DFT results

## tetragonal Rb2MnBr4 (#139)
DFT (PBEsol) results
frontier d-band width W: 2.26 eV
largest hopping integral in the frontier d bands: 0.321 eV
spread in frontier d-orbital energies εd: 0.67 eV